crystal, system, method, remark, quadrupole coupling C_Q of ¹⁷O [MHz]
a-InGaZnO4 at a low density of 4.75 g/cm³, "O atom (bonded to 1 In, 1 Ga and 2 Zn at 1.87 to 2.23 Å), defect-free quenched configuration #1", r2SCAN with semicore states, such values missed their lab check; a learned potential made the glass, 3.27